Simulation summary

With PBEsol, we obtain for Pt migration in bulk fcc Cu (remark: the same calculation in r2SCAN missed its lab check) a relative energy of substitutional Pt, referenced to the most stable Pt state there of 0.00 eV and a ΔE(Pt_Cu–V_Cu) vs. the lowest-energy Pt configuration there of 1.22 eV.